Formula & System & Functional & Remark & Lowest-energy removal cost among the sites examined, any ligands taken off the surface [eV] \\
\hline
initially bare Si(100), with buckled dimers (p(2×2)), after adsorbing 6.8 H per nm² & removal of one surface atom as SiH4(g), 1.18 nm² cell & RPBE//r2SCAN+rVV10 & not checked against measurements; an upper bound & 4.86 \\
hydroxylated bixbyite Y$_{2}$O$_{3}$(111) surface bearing 3.1 bridging OH/nm², after 2.1 OH/nm² were substituted by Cl & removal of one surface atom as YCl3(g), 1.94 nm² cell & RPBE//r2SCAN+rVV10 & not checked against measurements; an upper bound & 9.10 \\